With PBE+D3(BJ), we obtain for a sheet of InSe (two layers, turned 180°, Se over In) an adhesion energy between the two layers of 0.293 J m-2.
With MACE-MPA-0 (machine-learned potential), we obtain for PdAs2 (C2/c) a bulk modulus B$_0$ of 81 GPa.
Calculations on In$_2$MnAlO$_6$ (#164) (2:2 superlattice) with RPBE yield a magnetic moment of 0.37 μ_B/atom.
Calculations on a sheet of BiInSeTe2 (two layers, turned 180°, Te over Se) with PBEsol+D3 yield a calculated E$_g$^dir of 0.520 eV.
With PBE+D3(BJ), we obtain for a sheet of ZrSeTe (two layers, parallel, Te over Se) a unit-cell edge length a of 3.749 Å, an average distance from each atom to its closest neighbor of 2.762 Å, a height difference Δz between the highest and lowest atoms of 10.75 Å and a vertical separation of the two layer centers of 7.196 Å.
Calculations on a sheet of GeBi2Te4 with rev-vdW-DF2 yield a unit-cell edge length a of 4.334 Å, an average distance from each atom to its closest neighbor of 3.038 Å and a height difference Δz between the highest and lowest atoms of 11.08 Å.
Calculations on NbWSe2S2 (P-6m2) (2 + 2 superlattice) with vdW-DF-cx yield a mean atomic volume of 19.5 Å3/atom.
With PET-OMat-S (machine-learned potential), we obtain for ordered Cd$_{0.5}$Mg$_{0.25}$Zn$_{0.25}$Te (#82) (1:1 superlattice) a mean atomic volume of 34.1 Å3/atom.